Simulation summary

C14H12F4Br2N2 (space group P21/c) by rVV10 (remark: doubtful: two programs disagree under rVV10) -> hole eff. mass (directional harmonic avg.) 3.468 m₀
MgSiAsP (space group P1), ordered P1 structure with 58% unlike-atom pairs by DFT (r2SCAN) -> hole eff. mass (directional harmonic avg.) 0.331 m₀, energy per atom referenced to the I212121 atomic arrangement -0.396 meV/atom